Simulation summary

LiMn₂IO₆ (space group R3) | r²SCAN+rVV10 | volume 11.2 Å³/atom